Computed values

compound & symmetry & system & functional & remark & result \\
\hline
bixbyite indium oxide & Ia3̄, No. 206 & C–W complex (C(O)–W(In)) & hybrid DFT (HSE06) & the host may rearrange around C_O–W_In(+8); C_O–W_In(+8) may not be converged; C_O–W_In(+7) has rearranged away from the named sites; the host may rearrange around C_O–W_In(+7); C_O–W_In(+7) may not be converged; a level of C_O–W_In may be missing & (+8/+7) CTL above the VBM 0.29 eV; (+8/+7) CTL below the CBM 2.31 eV \\
t-zirconia & - & Zr-site Si (Si(Zr)) & DD-RSH-CAM & - & (+4/+3) CTL above the VBM 1.84 eV; (+4/+3) CTL below the CBM 4.82 eV; (0/-2) CTL above the VBM 6.25 eV; (0/-2) CTL below the CBM 0.41 eV \\
wurtzite aluminum nitride & P6₃mc, No. 186 & Y–N complex (Y(Al)–Nᵢ) & hybrid DFT (HSE06) & - & (+3/+2) CTL above the VBM 0.21 eV; (+3/+2) CTL below the CBM 5.39 eV; (+2/+1) CTL above the VBM 0.66 eV; (+2/+1) CTL below the CBM 4.94 eV; (+1/0) CTL above the VBM 1.83 eV; (+1/0) CTL below the CBM 3.76 eV \\
Zn(NH3)CO3 & Pna21 & N on O's site, site 4a at 0.01 0.11 0.72 & DD-RSH-CAM & - & (+1/0) CTL above the VBM 0.84 eV; (+1/0) CTL below the CBM 8.08 eV; (0/-1) CTL above the VBM 5.30 eV; (0/-1) CTL below the CBM 3.61 eV \\
Cu3Ga3SiSe8 & P-4 & P on Si's site & hybrid DFT (HSE06) & - & (+1/0) CTL above the VBM 1.26 eV; (+1/0) CTL below the CBM 0.72 eV; (0/-1) CTL above the VBM 1.27 eV; (0/-1) CTL below the CBM 0.71 eV \\
C & Fd-3m & S on C's site next to S on C's site & DFT (r2SCAN) & S_C–S_C(+3) may not be converged & (+3/+2) CTL above the VBM -0.16 eV \\
wurtzite-kesterite Ag₂ZnSiS₄ & - & Zn antisite on the Si site (Zn(Si)) & hybrid DFT (HSE06) & - & (+1/0) CTL above the VBM 0.19 eV; (+1/0) CTL below the CBM 2.76 eV; (0/-1) CTL above the VBM 0.91 eV; (0/-1) CTL below the CBM 2.04 eV; (-1/-2) CTL above the VBM 1.05 eV; (-1/-2) CTL below the CBM 1.90 eV \\
zircon-type ZrSiO₄ & - & Al–La complex (Al(Si)–La(Zr)) & PBE0 & Al_Si–La_Zr(+2) can rearrange into a lower defect; the host may rearrange around Al_Si–La_Zr(+2); the host may rearrange around Al_Si–La_Zr(+1) & (+2/+1) CTL above the VBM 0.45 eV \\
cubic calcium fluoride & - & Ca-site La (La(Ca)) & hybrid DFT (HSE06) & the host may rearrange around La_Ca(-1) & (0/-1) CTL above the VBM 8.78 eV; (0/-1) CTL below the CBM 0.67 eV \\
orthorhombic zirconium tungsten phosphate & - & Zr antisite on the W site (Zr(W)) & DD-RSH-CAM & - & (-1/-2) CTL above the VBM 3.56 eV; (-1/-2) CTL below the CBM 4.01 eV \\
Li2In2SiSe6 & Cc & interstitial H & r2SCAN+rVV10 with HSE06 band edges & - & (+1/-1) CTL above the VBM 1.96 eV; (+1/-1) CTL below the CBM 0.49 eV \\
RbBaScSi3O9 & P21/c & Rb vacancy & hybrid DFT (HSE06) & further charges may be stable & (0/-1) CTL above the VBM 0.66 eV; (0/-1) CTL below the CBM 5.84 eV \\
Ru3Al2Si3 & P-1 & Si vacancy, site 2i at 0.27 0.03 0.52 & DD-RSH-CAM & - & (-3/-4) CTL above the VBM 0.03 eV; (-3/-4) CTL below the CBM 0.39 eV \\
β-silicon nitride & - & Si–H complex (Si(N)–Hᵢ) & DFT (r2SCAN) & - & (+2/0) CTL above the VBM 1.08 eV; (0/-2) CTL above the VBM 3.86 eV \\
BaAgScS₃ & Pnma, No. 62 & Ba antisite on the Ag site (Ba(Ag)) & hybrid DFT (HSE06) & - & (+1/0) CTL above the VBM 1.84 eV; (+1/0) CTL below the CBM 0.04 eV \\
chalcopyrite BeGeAs₂ & - & Be-site Al (Al(Be)) & r2SCAN with HSE06 band edges & - & (+1/0) CTL above the VBM 1.26 eV; (+1/0) CTL below the CBM 0.03 eV \\